Task: estimate the DFT-HSE06 result for a neutral interstitial C atom in Al4Mo2Sc [I4/mmm, No. 139] (28-atom simulation cell, with respect to the elemental phases) (remark: doubtful: it includes the strain energy of another functional's geometry).
Answer: formation energy 1.5 eV

Q: What does AM05 give for Pd9GaSn2 [P4/mmm]?
A: The formation energy is -0.5 eV/atom.

Task: estimate the DFT-PBEsol result for the GeNi2Si (010) surface [Pmc2_1, No. 26] (film thickness 5.6 Å).
Answer: density of states within about 0.2 eV of the Fermi level 0.641 states/eV per atom

Q: What does DFT-PBEsol give for AsBa4 [I4/m, No. 87]?
A: The density of states within about 0.4 eV of the Fermi level is 1.073 states/eV per atom.

Task: estimate the DFT-r2SCAN result for the Fe3Sc2Si (10-10) surface [P6_3/mmc, No. 194] (film thickness 8.5 Å).
Answer: magnetic moment 1.0 μB/atom

Q: What does DFT (LDA) give for CaGa6Ni [P4/mmm, No. 123] (remark: doubtful: the average over energy may be far from the value at the Fermi level itself, and can even change the other way)?
A: The density of states within about 0.4 eV of the Fermi level is 0.279 states/eV per atom.

Task: estimate the SevenNet-0 (machine-learned potential) result for Al3NiPtRh [P4mm, No. 99].
Answer: elastic constant C44 46.09 GPa and Poisson's ratio (Hill average) 0.429

Q: What does DFT-r2SCAN give for Mo3W [P4/mmm, No. 123]?
A: The lattice constant a is 4.468 Å and the lattice constant c is 3.159 Å.

Q: What does DFT-PBEsol give for SnSi7C2 [Cm]?
A: The density of states within about 0.4 eV of the Fermi level is 0.079 states/eV per atom.

Task: estimate the r²SCAN+D3(BJ) result for Se4SnV [P-1, No. 2].
Answer: magnetic moment 0.2 μB/atom

Q: What does SevenNet-l3i5 (machine-learned potential) give for a neutral Ti vacancy (13-fold site) in HfTi4N [P-1] (36-atom cell, from the pure elements)?
A: The formation energy is 2.0 eV.

Task: estimate the DFT-PBEsol result for the C3Hf2Nb (001) surface [I4/mmm, No. 139] (film thickness 20.4 Å).
Answer: density of states within about 0.2 eV of the Fermi level 0.228 states/eV per atom